DFT results

We ran rev-vdW-DF2 on the band of the symmetric Ru-C stretch of CH bonded to two C and Ru (one mode per cell) at the reacting site before the step O-Ru(C5H5)* + H2O + H2O → O-Ru(OH)* + CpH + H2O (earlier: RuCp2 binds at O-H and loses Cp as CpH) on hydroxylated α-cristobalite SiO2(101) (single silanols, 4.9 OH/nm²) (supercell cross-section 1.6 nm²) (remark: not checked against measurements; less sure, as it couples to atoms that were held) and found that its IR intensity per cell from the dynamic dipole normal to the surface is 7.9 km/mol.